Ta2Nb4Mo3W3 [Cm] / rev-vdW-DF2 (remark: doubtful: it includes the strain energy of another functional's geometry) / energy of mixing from TaNb2Mo3 and TaNb2W3 in the P2/m structure -1.383 meV/atom